tongbaite (Cr3C2), at 600 K
functional: r²SCAN
median phonon group velocity (heat-carrying modes, κ_max direction): 3.3 km s⁻¹
median lifetime of the phonons responsible for heat conduction along the easiest heat-flow direction: 2.8 ps

monoclinic K2B2S7 (space group C2/c), at 600 K
functional: r²SCAN
median phonon group velocity (heat-carrying modes, κ_max direction): 2.0 km s⁻¹
median lifetime of the phonons responsible for heat conduction along the easiest heat-flow direction: 1.8 ps

alpha-Hg2MoO4, at 300 K
functional: r²SCAN+rVV10
median heat-carrier speed in the least thermally conductive direction: 0.85 km s⁻¹
median phonon scattering time for heat-carrying modes in the direction of poorest heat conduction: 16 ps

Mg2Al2Se5 (space group P-3m1), at 300 K
functional: r²SCAN+rVV10
median heat-carrier speed in the least thermally conductive direction: 1.3 km s⁻¹
median phonon scattering time for heat-carrying modes in the direction of poorest heat conduction: 60 ps

trigonal Sb2Te3 (space group P-3m1), at 300 K
functional: r²SCAN+rVV10
median phonon group velocity (heat-carrying modes, κ_max direction): 1.2 km s⁻¹
median lifetime of the phonons responsible for heat conduction along the easiest heat-flow direction: 12 ps

BiCuO3 (space group P21/c), at 300 K
functional: r²SCAN
median phonon group velocity (heat-carrying modes, κ_max direction): 1.4 km s⁻¹
median lifetime of the phonons responsible for heat conduction along the easiest heat-flow direction: 13 ps

monoclinic Cs2Nb3O5Cl7 (space group C2/c), at 300 K
functional: r²SCAN+rVV10
median heat-carrier speed in the least thermally conductive direction: 2.0 km s⁻¹
median phonon scattering time for heat-carrying modes in the direction of poorest heat conduction: 1.2 ps

monoclinic GeSi2As3 (space group C2/m), at 300 K
functional: r²SCAN+rVV10
median phonon group velocity (heat-carrying modes, κ_max direction): 2.2 km s⁻¹
median lifetime of the phonons responsible for heat conduction along the easiest heat-flow direction: 40 ps